Simulation summary

Compound & Symmetry & System & Method & Remark & Result \\
\hline
Ag$_2$GeSTe$_2$ & Cm, #8 & point defect Mg$_{\mathrm{Ag}}$, 1 in every 12 substituted & DFT-PBEsol & - & ΔE$_{sub}$ -1.5 eV \\
AlB2-type ZrB$_2$ & - & - & TPSS & - & average DOS within approximately ±0.4 eV of the Fermi level 0.103 states/eV per atom \\
AlB2-type TiB2 & P6/mmm & (10-11) surface, 12.1 Å film & DFT-PBEsol & - & specific surface energy 3.5 J/m^2 \\
KNa2Ag3P2 & R-3m & neutral K vacancy, 32-atom cell & DFT (r2SCAN) & - & mean radial displacement of the defect's first coordination shell (positive outward) -0.125 Å; max. displacement of host atoms 0.455 Å \\
Al$_4$Ag$_3$MgSr$_2$ & P$\bar{4}$m2, #115 & point defect V$_{\mathrm{Al}}^{0}$ (site 3 of 3), 30-atom simulation cell, with respect to the elemental phases & DFT (r2SCAN) & doubtful: it includes the strain energy of another functional's geometry & E$_f$ 0.2 eV \\
Mg3Zn4S2Se5 & R3m & As substituting for S (next to 4 Zn), 1 in 6 & r2SCAN+rVV10 & - & computed largest gap near E$_F$ 1.352 eV; computed ε(lowest unoccupied) − ε(highest occupied) 0.263 eV \\
AlCu$_5$ & P$\bar{6}$2m, #189 & (10$\bar{1}$0) face, 3.8 Å thin film & hybrid DFT (HSE06) & doubtful: it includes the strain energy of another functional's geometry & specific surface energy 1.5 J/m^2 \\
GaIr$_2$W & - & thin film exposing the (110) face, roughly 10 angstroms thick & vdW-DF2 & - & computed band gap E$_g$ 0.0 eV \\
NbYAsO & P4/nmm, #129 & point defect V$_{\mathrm{As}}^{0}$, 32-atom simulation cell, with respect to the elemental phases & hybrid DFT (HSE06) & doubtful: it includes the strain energy of another functional's geometry & E$_f$ 3.1 eV \\
Zn$_2$CdMg$_3$O$_6$ & P$\bar{4}$m2, #115 & point defect La$_{\mathrm{Mg}}$ (site 2 of 2), 1 in every 12 substituted & hybrid DFT (HSE06) & - & computed largest gap near E$_F$ 2.291 eV; computed ε(lowest unoccupied) − ε(highest occupied) 0.000 eV \\
Ge$_2$HfTiO$_6$ & R3m, #160 & - & DFT (r2SCAN) & - & computed largest gap near E$_F$ 2.542 eV; computed ε(lowest unoccupied) − ε(highest occupied) 2.542 eV \\
GaNiPdSc & F$\bar{4}$3m, #216 & - & SevenNet-l3i5 (machine-learned potential) & - & lowest optical phonon frequency at Γ (imaginary shown as negative) 81.74 cm⁻¹ \\
MnC6N6H8O2 & C2/m & neutral missing oxygen atom (v_O), supercell of 46 atoms & hybrid DFT (HSE06) & - & computed largest gap near E$_F$ 4.670 eV; computed ε(lowest unoccupied) − ε(highest occupied) 4.670 eV; total magnetization of the cell 10 μB; highest spin moment of any atom 4.579 μB \\
Mo$_2$WS$_5$Te & Cm, #8 & free-standing 2D crystal, 3 layers thick & DFT (r2SCAN) & doubtful: the gap is so narrow that the bands may be crossed or inverted & computed band gap E$_g$ 0.1 eV \\
ordered Sn$_{0.125}$Si$_{0.875}$C & Fmm2, #42 & - & DFT (LDA) & - & computed largest gap near E$_F$ 1.304 eV; computed ε(lowest unoccupied) − ε(highest occupied) 1.304 eV \\
Hf$_2$Ge & I4/mcm, #140 & point defect Bi$_{\mathrm{Hf}}$, 1 in every 16 substituted & DFT (r2SCAN) & - & unit-cell edge length a 6.626 Å; lattice parameter c 5.299 Å; mean dopant-site bond length (CN = 15) 3.270 Å; change in cell volume per atom 1.490 % \\
Co2AgCu & R3m & - & HSE12s & - & average DOS within approximately ±0.2 eV of the Fermi level 0.260 states/eV per atom; spin polarisation near the Fermi level -20.00 %; highest spin moment of any atom 2.283 μB \\
Cs5AgBr4 & I4/mmm & (110) surface, 7.2 Å film & PBEsol+D3 & doubtful: it includes the strain energy of another functional's geometry & specific surface energy 0.2 J/m^2 \\
NiYB$_4$ & I4/mmm, #139 & point defect V$_{\mathrm{Y}}^{0}$ (site 2 of 2), 24 atoms per supercell & PBEsol+DMFT & - & long-time d-shell moment in the paramagnet (maximum over sites) 0.053 μB; largest unscreened (instantaneous) d-shell local moment 1.061 μB \\
SnMnTl$_2$Br$_6$ & R$\bar{3}$, #148 & - & MS0 & - & mean atomic volume 33 A^3/atom \\
Sc$_5$SiS$_4$ & I4/m, #87 & - & DFT-PBEsol & - & bulk modulus B 102 GPa \\
Sn$_2$Ni$_4$Ca & I4/mcm, #140 & (101) face, 8.1 Å thin film & DFT (r2SCAN) & - & E$_{vac}$ − E$_F$ 4.0 eV \\
La$_2$BaO$_4$ & Cmcm, #63 & point defect P$_{\mathrm{O}}$ (next to 2 Ba and 2 La), 6.25% P doping & HISS & doubtful & computed largest gap near E$_F$ 1.695 eV \\
BaBr2F8 & I-4 & - & HSEsol & - & computed largest gap near E$_F$ 5.149 eV; computed ε(lowest unoccupied) − ε(highest occupied) 5.149 eV \\
Cu$_3$PS$_4$ & Pmn2$_1$, #31 & point defect Te$_{\mathrm{Cu}}$ (site 1 of 2), 1 in every 12 substituted & PBEsol+D3(BJ) & - & total magnetization of the cell 1 μB; highest spin moment of any atom 0.240 μB \\
L10 NiFe & P4/mmm & Ag substituting for Fe, 1 in 16 & MACE-MPA-0 (machine-learned potential) & - & ΔE$_{sub}$ 1.2 eV \\
PdZrSi & P$\bar{6}$2m, #189 & - & PET-OMat-S (machine-learned potential) & - & bulk modulus B 150 GPa \\
HfTa5N6 & P-3m1 & neutral Hf vacancy, 48-atom cell & HSE03 & - & average DOS within approximately ±0.4 eV of the Fermi level 0.251 states/eV per atom \\
Na$_5$H$_4$F & C2/m, #12 & - & hybrid DFT (HSE06) & - & computed minimum direct band gap 5.606 eV \\
Hf3PtS4Te4 & P2/m & sheet, 2 layers & rVV10 & - & cleaving energy 0.4 J/m^2 \\
hexagonal MgB$_2$ & - & - & SCAN+rVV10 & - & average DOS within approximately ±0.4 eV of the Fermi level 0.201 states/eV per atom \\
W$_3$Nb$_4$ & P1, #1 & - & DFT-PBEsol & doubtful: it relaxed to a cell whose proportions differ from the given one's by over 8% & average DOS within approximately ±0.4 eV of the Fermi level 0.790 states/eV per atom \\